Simulation summary

Compound & Space group & Theory & Exfoliation energy without the dispersion term [meV/Å²] \\
\hline
1T-CrSe2 & - & r2SCAN+rVV10 & 11.9 \\
TiTe3 & P21/m & r2SCAN+rVV10 & 7.3 \\
Ta3Te2 & I4/mmm & r2SCAN+D4 & 8.6 \\